First-principles data

[r2SCAN] zinc-blende BN, interstitial B, spin state with total moment 0 μB for defect charge +3 and 1 μB for defect charge +2 (remark: one charge is never the lowest (negative U)): mass-weighted lattice relaxation ΔQ between the +3 and +2 charge states = 2.40 amu^½ Å, maximum atomic displacement between charge states +3 and +2 = 0.66 angstrom
[HSE06 on r²SCAN geometries] amorphous In-Ga-Zn oxide (In:Ga:Zn = 3:1:1), O atom (of a hydroxyl; neighbours Zn at 2.01 Å (which has 4 O), Zn at 2.13 Å (4 O), In at 2.28 Å (5 O); H at 1.031 Å; 1.03 Å from the defect) at interstitial H (charge -1; as a hydroxyl; nearest metals Zn at 2.3 Å, In at 2.5 Å, Zn at 2.5 Å, In at 2.7 Å and In at 3.0 Å) (remark: such values missed their lab check; a learned potential made the glass; metals trap two of the electrons, and in HSE06 such forms are almost never as stable as charge +1): ¹⁷O NMR quadrupolar coupling parameter C_Q = -2.89 MHz, quadrupole asymmetry parameter η = 0.74
[r²SCAN+rVV10//rev-vdW-DF2] solid Cu2(C14H25N2O)2 (C14H25N2O has SMILES COC(=NC1CCCCC1)[N-]C1CCCCC1), molecular crystal, sp. gr. P21/c, Z(primitive) = 2 (remark: the same calculation in rev-vdW-DF2 missed its lab check on differences between like compounds; melting and decomposition are ignored; a very soft mode may overstate the entropy and pressure): common logarithm of the equilibrium vapor pressure in Pa at 225 °C = -0.7, common logarithm of the equilibrium vapor pressure in Pa at 275 °C = 1.3
[rev-vdW-DF2] bare monoclinic ZrO2(001), ordered monolayer of the phosphonic acid C12H27O3P (R-PO(OH)2 → RPO3H* + H*, R = dodecyl, H* on a surface anion), 2.48 molecules per nm², 2 per cell (remark: not checked against measurements; the surface may rebuild to a lower form; protons moved, so the layer isn't quite the equation's product; includes a rearrangement of the surface): ΔE_rxn per molecule (vs uncoated surface + gas, negative if favourable) = -4.39 eV, area-normalized reaction energy with respect to the uncoated substrate and the vapor (negative values favorable) = -10.9 eV/nm²
[r²SCAN with semicore states] a-GaZnO (Ga:Zn = 5:1), O atom (bonded to 3 Ga at 1.89 to 1.98 Å), defect-free quenched configuration #7 (remark: such values missed their lab check; a learned potential made the glass): ¹⁷O NMR quadrupolar coupling parameter C_Q = 3.60 MHz
[PBEsol] amorphous InGaZnO₄ surface model (OH coverage = 6.9 nm⁻²), band of the antisymmetric Si-Cl stretch of Cl bonded to Si (3 modes per cell) at the reacting site before the step O-H* + O-Si(SiCl3)Cl2* → (O)2Si(SiCl3)Cl* + HCl (earlier: Si2Cl6 binds at O-H and loses Cl as HCl; SiCl3 = trichlorosilyl), lateral cell size 1.2 nm² (remark: not checked against measurements; one small patch, and a learned potential made the glass): out-of-plane IR intensity per cell = 120 km/mol
[r2SCAN] interstitial H in amorphous In2O3 (in cells of 150 atoms) (remark: a learned potential made the glass; not checked against measurements; leaves out levels buried in the valence band; some of its traps are shallow in r2SCAN, and may ionise in a larger cell): σ across sites of the filled Kohn–Sham defect level (charge -1), hydroxyl with a trapped electron pair = 0.21 eV
[r2SCAN] Ni₂Al₃ (P3̄m1, trigonal), free-standing (112̄0) slab, 0.8 nm thick,, decomposed using atomic-sphere projections, conduction along [0001] at 300 K, film of 4 atomic planes: fraction of the ballistic conductance carried by layer 1 from the top (Al/Ni) = 27.6 %, fraction of the ballistic conductance carried by layer 2 from the top (Al/Ni) = 22.4 %
[RPBE on r²SCAN geometries] initially bare Si(100), with buckled dimers (p(2×2)), then modified (added HF: 1.7 per nm²), recoil ejection of SiF from the surface, kick along the outward normal to the group SiF as a whole, which has 3 Si-Si bonds to the surface and whose Si lies 1.50 Å below the highest atom, 1.18 nm² cell at 0 K (remark: the same calculation in r2SCAN missed its lab check on differences between elements' cohesive energies): frozen-geometry removal energy E_rem of neutral SiF = 5.52 eV
[PBEsol] polar orthorhombic (Pca21) HfO₂ with Mg on 6.25% of the cation sites and compensating vacancies on 3.12% of the O sites, (111) epitaxial film, biaxial strain of +2%, alloy modelled by one Hf₃₀Mg₂O₆₂ SQS, spatially uniform switching via a tetragonal structure (remark: the same calculation in r2SCAN+rVV10 missed its lab check; the tetragonal structure is distorted; real films switch at far lower fields): theoretical intrinsic coercivity from the steepest slope of the polarization-reversal path, forward = 12.2 MV/cm, theoretical intrinsic coercivity from the steepest slope of the polarization-reversal path, backward = 15.2 MV/cm
[r2SCAN] HfZrO₄ (Pc, monoclinic), O-site vacancy paired with a Zr-site vacancy, O position, neighbour shell 1 Hf + 2 Zr averaging 2.11 Å, spin moment 1 μB at q = -1, 0 μB at q = -2 (remark: one charge is never the lowest (negative U); this method missed its lab check): trap level E_t − E_v (-/2-) = 0.67 eV, trap depth E_c − E_t (-/2-) = 3.79 eV
[LAK on r²SCAN geometries] a-InZnO (In:Zn = 1:5), O atom (bonded to 1 In and 3 Zn; 3.91 Å from the defect) at an O vacancy (charge 0; the missing O was bonded to 2 In and 2 Zn; nearest metals In at 1.7 Å, Zn at 1.9 Å, Zn at 2.1 Å, In at 2.9 Å and Zn at 3.2 Å) (remark: such values missed their lab check; a learned potential made the glass; it may ionize in a larger cell): ¹⁷O NMR quadrupolar coupling parameter C_Q = 1.45 MHz
[harmonic transition-state theory on optB88-vdW//rev-vdW-DF2] elementary step CH₃OH* → CH₃O* + H* on C₆H₆-covered Mo(321) with 1.2 preadsorbed C₆H₆ per nm², simulation cell of 1.67 nm² in the surface plane (remark: the same calculation in rev-vdW-DF2 missed its lab check on clean surfaces' barriers; any barrier to entering the layer is left out): log10 of the reactive sticking probability at 300 °C, assuming no blocking by the layer = 0.0
[r2SCAN] HfC (Fm3̄m, cubic), Rh impurity, Δμ_i ≤ 0 and vacancy E_f ≥ 0 as the only bounds on the rich limits, no limits from other compounds (remark: this method missed its lab check; this route is in doubt): Hf-rich equilibrium activation enthalpy of diffusion via V_Hf, with its most stable site as the zero of energy = 11.99 eV, activation energy for Hf-vacancy-mediated diffusion at equilibrium under C-rich conditions, referenced to the most stable site = 10.27 eV
[HSE06 on r²SCAN geometries] amorphous In-Ga-Zn oxide (In:Ga:Zn = 2:3:1), H atom (neighbours Ga at 1.62 Å (which has 3 O), In at 2.08 Å (5 O); nearest O at 2.61 and 2.65 Å) at an O vacancy with one H 3.4 Å away (charge -1; as H on metal; the missing O was bonded to 2 In, 1 Ga and 1 Zn; the metals nearest to the vacant site are In at 1.5 Å, In at 1.8 Å, In at 2.6 Å, In at 2.8 Å and Ga at 3.4 Å) (remark: such values missed their lab check, which had only other elements; a learned potential made the glass; metals trap two of the electrons, and in HSE06 such forms are almost never as stable as charge +1): ²H quadrupole coupling constant C_Q = 0.080 MHz, quadrupole asymmetry parameter η = 0.10
[LAK on r²SCAN geometries] a-InZnO (In:Zn = 2:1), O atom (bonded to 3 In and 1 Zn; 2.79 Å from the defect) at interstitial H (charge -1; as a hydroxyl; nearest metals Zn at 2.4 Å, In at 2.5 Å, Zn at 2.8 Å, Zn at 2.8 Å and Zn at 2.9 Å) (remark: such values missed their lab check; a learned potential made the glass; it may ionize in a larger cell; metals trap two of the electrons, and in HSE06 such forms are almost never as stable as charge +1; includes a lasting rearrangement of the glass): ¹⁷O NMR quadrupolar coupling parameter C_Q = 2.54 MHz
[PBE0-D3(BJ) on r²SCAN+rVV10 geometries] amorphous hydrogenated silicon with 10 at.% hydrogen content (simulated as H₁₂Si₁₀₈), reaction Si-Si + HBr → Si-Br + H-Si of one molecule with one Si-Si bond, single bond picked as typical, 2.29 Å, attacked Si with 1 H and 3 Si, leaving Si with 4 Si, bond angles to it 103°, 113° and 123° (remark: the same calculation in r2SCAN+rVV10 missed its lab check on reaction energies; a learned potential made the glass; other bonds change too; some cells of the glass have a lower form; the attacked bond doesn't fully break): overall reaction energy from the free gas molecule and guest-free glass to the product (negative if downhill) = 0.54 eV
[LAK ΔSCF on r²SCAN geometries] amorphous multicomponent oxide with In, Ga and Zn cations in a mole ratio of 1:3:6, Ga atom (with a share of the trapped electrons; neighbours O at 1.85, 1.88 and 1.90 Å; nearest metal Zn at 2.38 Å; 2.46 Å from the defect) at an O vacancy holding one H (charge -1; as H on metal; the missing O was bonded to 2 Ga and 1 Zn; nearest metals Ga at 1.7 Å, Zn at 1.9 Å, Ga at 2.5 Å, Zn at 3.2 Å and Ga at 3.3 Å) (remark: not checked against measurements; a learned potential made the glass; it may ionize in a larger cell; metals trap two of the electrons, and in HSE06 such forms are almost never as stable as charge +1; without the cell's charged background, about 0.2 eV higher per unit of positive charge): Ga 2p chemical shift in binding energy, referenced to the average of all Ga sites in the defect-free film = -1.08 eV
[LAK on r²SCAN geometries] amorphous multicomponent oxide with In, Ga and Zn cations in a mole ratio of 2:1:3, O atom (bonded to 2 In, 1 Ga and 1 Zn; 3.06 Å from the defect) at interstitial H (charge -1; as H on metal; nearest metals In at 1.9 Å, In at 2.0 Å, In at 3.0 Å, Zn at 3.5 Å and Zn at 3.6 Å) (remark: such values missed their lab check; a learned potential made the glass; usually not the lowest form at this charge; includes a lasting rearrangement of the glass): ¹⁷O NMR quadrupolar coupling parameter C_Q = -2.41 MHz
[PBEsol] Ruddlesden-Popper form of Sr₄Sn₃O₁₀, fully relaxed, space group P21/c, axes of the ideal Ruddlesden-Popper cell with a ≤ b (remark: the same calculation in r2SCAN+rVV10 missed its lab check; the Ruddlesden-Popper cell can't hold tilts that may lower it): a-axis soft-mode frequency = 227 cm^-1, soft TO mode frequency for E ∥ b = 227 cm^-1, c-axis soft-mode frequency = 151 cm^-1, relative contribution of the soft mode to the lattice dielectric constant along a = 0.10, soft-mode fraction of the ionic dielectric constant along b = 0.10, ratio of the soft-mode dielectric strength to the ionic permittivity along c = 0.22
[harmonic transition-state theory on RPBE//rev-vdW-DF2] reaction Ru(Me-amd)2(CO)2* → Ru(Me-amd)(CO)2* + Me-amd* on Ru(0001) precovered with 12.6 Si per nm², 1.59 nm² cell, Me-amd: N,N'-dimethylacetamidinate (remark: the layer has a lower arrangement that the search missed; the surface itself rearranges; the search may have missed a lower arrangement of the layer; the path may rise further; only an estimate, as no saddle converged; may be too fast, as any rise to the separated fragments isn't counted): log10 γ at 300 °C, γ = reaction probability per gas-surface collision = -11.1
[r²SCAN ΔSCF on r²SCAN+rVV10 geometries] α-cristobalite SiO2(101) with 4.9 single silanols per nm², C atom (bonded to H and 3 C; one of 3 alike) of intact adsorbed Al(iBu)3, coverage 0.61 per nm² (remark: not checked against measurements): core-level C 1s binding-energy shift (relative to C bonded to H and 3 C in gaseous Al(iBu)3) = -0.64 eV, initial-state part of the C 1s shift (relative to C bonded to H and 3 C in gaseous Al(iBu)3) = -0.14 eV
[DD-r²SCAN] 4H-SiC (P63mc), vacancy of Si next to interstitial F, on the quasi-cubic site of Si, net spin 2 μB at charge -1 and 1 μB at charge -2 (remark: the spin is unsure; such barriers missed their lab check, and real ones can be far lower): activation barrier for capture of an electron at charge -1, Marcus model = 0.13 eV
[r²SCAN on HSE06 geometries] monoclinic Ga₂O₃, Al atom occupying a Ga lattice site paired with a Be atom occupying a Ga lattice site, charge +1, spin 1, on the Ga site with 4 O at a mean 1.84 Å and the Ga site with 6 O at a mean 2.00 Å, about C1 symmetry, nucleus: Be with 4 O at 1.59 to 1.80 Å, part of the defect, 1.8 Å from the atom with the most spin: ⁹Be Fermi contact parameter = 3.31 MHz, dipolar hyperfine coupling constant T of ⁹Be (A∥ = a_iso + 2T) = 0.53 MHz, ⁹Be nuclear quadrupolar coupling constant C_Q = -0.86 MHz, spin-up minus spin-down electron count in the atom's Voronoi cell = -0.016 electrons